Crystal; Symmetry; Method; Result
Y2CoAl; P4/mmm; DFT-PBEsol; "DOS within ~0.4 eV of EF 0.609 states/eV per atom; spin polarisation in the vicinity of the Fermi level 0.95 %; maximum site-projected spin moment 0.869 Bohr magnetons"
Co3Si2; C2/m; r2SCAN-L; DOS within ~0.4 eV of EF 0.468 states/eV per atom